Calculated properties

When Mg on W's site in amorphous W39Si23N38 (mean over sites) is calculated with RPBE on r2SCAN geometries (remark: not checked against measurements; a learned potential made the glass; some hops don't start from their lowest state; some hops end in hardly any well; sites were chosen for an easy hop of the host's atom), the barrier to hop into a neighbouring W vacancy is 0.44 eV.